formula, space group, system, method, result
Ru₂TaIn, Fm3̄m, -, r2SCAN+rVV10, theoretical density 13.16 g/cm3; energy relative to competing phases -100 meV/atom; energy of cohesion 6.53 eV per atom
K₃AgCO₃, P6₃/mmc, -, r2SCAN meta-GGA, formation energy per atom -1.14 eV per atom
Mo₂TcSe, P4/nmm, -, r2SCAN meta-GGA, formation energy per atom -0.06 eV per atom
BaBi₂O₄, P1̄, -, r2SCAN+rVV10, net spin moment 0.00 μB per atom
Li6Zn2In4Ga8Se12S5, P3m1, -, r2SCAN meta-GGA, theoretical Kane energy EP of the lowest direct interband transition 1.89 eV
elpasolite Cs₂NaSbCl₆, -, -, rev-vdW-DF2, theoretical density 3.34 g/cm3; energy relative to competing phases -2 meV/atom
TaFeAs, F4̄3m, temperature: 300, "Boltzmann equation in PET-MAD, on a structure that the potential relaxed and DFT didn't", "coherence (tunnelling) conductivity normalised to total κL at 300 K (BTE, MLIP force constants) 0.00 %; four-phonon scattering rate normalized to the total rate for heat-carrying phonons at 300 K (BTE with MLP force constants) 3.0 %; κ-weighted median phonon MFP (MLIP, BTE, 300 K) 92.3 nm; κph(300 K) along a from Boltzmann transport with a machine-learned force field 23.18 W/(m K); lattice contribution to the thermal conductivity along b at 300 K (Boltzmann transport, ML interatomic potential) 23.18 W/(m K); lattice contribution to the c-axis thermal conductivity at 300 K from Boltzmann transport theory with a machine learning potential (MLP) 23.18 W/(m K)"
CsCl₂F, Pnma, -, r2SCAN meta-GGA, formation energy per atom -1.55 eV per atom
Pd₃SnO₈, P2₁/c, -, r2SCAN meta-GGA, G 95 GPa; E 245 GPa
ZnIr₂Se₄, Fd3̄m, "temperature: 600, bands: hse06, carriers: electrons, doping: 19", phonons at Γ and the response to a field (r2SCAN+rVV10), zero-frequency dielectric constant ε(0) given to AMSET 13.4; effective polar phonon energy 18 meV
Hf₂Mo₂C₃, C2/m, -, r2SCAN meta-GGA, bandwidth of hyperbolic dispersion 0.00 eV; C*ab 4; CIELAB L* 76; a* -3; yellowness (b*) 2; smallest principal plasma frequency ħω_p 3.27 eV
Gd3Mg2AlSi2O12, I41/acd, -, r2SCAN meta-GGA, bulk modulus 164 GPa